First-principles data

When a 2D form of monoclinic Mo2SSeTe2 (C2/m) (1 monolayer) is calculated with rev-vdW-DF2 (remark: doubtful), the ionisation energy is 5.91 eV. When the (10-10) surface of Cd6Se5Te (P31m) (19.6 Å film) is calculated with r2SCAN meta-GGA, the ionisation energy is 5.88 eV. We ran SG4 on the rhombohedral CdPb2Se4Sn(11-20) surface (R3m) (film thickness 10.5 Å) and found that its ionisation energy is 4.59 eV. We ran r2SCAN meta-GGA on the (100) surface of triclinic CuWO4 (P-1) (9.3 Å film) (remark: not the ground state; doubtful: the run may have ended in a false, metastable or unconverged electronic or spin state) and found that its ionisation energy is 5.84 eV. We ran r2SCAN meta-GGA on the orthorhombic As2BGa2Sb(100) surface (Imm2) (film thickness 3.9 Å) and found that its ionisation energy is 5.39 eV. We ran DFT (PBEsol) on the monoclinic Pb5SnTe6(010) surface (C2/m) (film thickness 20.4 Å) and found that its ionisation energy is 4.46 eV. When the orthorhombic N2OTaY(110) surface (Pmc2_1) (film thickness 9.4 Å) is calculated with TASK, the ionisation energy is 5.77 eV. When the (110) surface of MgHN (Ama2) (5.3 Å film) is calculated with r2SCAN meta-GGA, the ionisation energy is 4.58 eV. We ran HISS on a (110) film of Cs2LiFeCl6 (about 14 Å thick) (remark: not the ground state) and found that its ionisation energy is 8.25 eV. We ran DFT-LDA on a 2D form of triclinic BiBr4Te2 (P-1) (1 monolayer) and found that its ionisation energy is 6.44 eV. When the tetragonal Mg2SeTe(110) surface (P4/mmm) (film thickness 8.6 Å) is calculated with HSEsol, the ionisation energy is 5.75 eV. When the orthorhombic I5Li2Rb3(010) surface (Immm) (film thickness 9.1 Å) is calculated with HISS, the ionisation energy is 6.23 eV. When the tetragonal Br5ClCs2Ti(100) surface (I4mm) (film thickness 11.2 Å) is calculated with DFT-LDA, the ionisation energy is 6.53 eV. When the rhombohedral F6SrTi(11-20) surface (R-3m) (film thickness 14.3 Å) is calculated with HISS, the ionisation energy is 11.87 eV. When the orthorhombic CuScSeSrTe2(110) surface (Cmcm) (film thickness 11.9 Å) is calculated with TM, the ionisation energy is 4.66 eV. When a 2D form of triclinic InSe3 (P1) (layer count 2) is calculated with r2SCAN+D3(BJ)-ATM (remark: doubtful), the ionisation energy is 5.02 eV.